TaMoN₂(112̄0) surface [P6₃/mmc, No. 194], 7.3 Å thick film; rev-vdW-DF2; density of states within about 0.2 eV of the Fermi level 0.638 states/eV per atom
CoCuSi₂(010) surface [Pmc2₁, No. 26], 16.9 Å thick film; DFT (PBEsol); surface energy 1.85 J/m2
LaCoSi(100) surface [P4/nmm, No. 129], 4.0 Å thick film; optB86b-vdW; ionization potential 3.16 eV
LaSi₂TaO₈(100) surface [I4̄m2, No. 119], 6.9 Å thick film; DFT (PBEsol); theoretical band gap 3.24 eV
Ni5CuAl6 [Cmmm], (010) surface, 18.3 Å film; DFT (PBEsol); mean distance to the nearest neighbour 2.460 Å; distance between the film's outermost nuclei 16.48 Å; shortest distance between two atoms 2.382 Å
Mn3O4 [I41/amd], Cd substituting for Mn (site 1 of 2), 1 in 12; DFT (PBEsol); lattice constant a 5.702 Å; lattice constant c 9.504 Å; mean distance from the doped site to its 4 nearest neighbours 2.143 Å; change in volume per atom 2.652 %
ScAu₃ [P6₃/mmc, No. 194], neutral Au vacancy defect, 24-site supercell, μ_Au at the Au-rich limit; DFT (PBE); formation energy 0.99 eV
ordered Si₀.₅Ge₀.₅O₂ [C222₁, No. 20]; PBE+D3(BJ); bulk modulus 18 GPa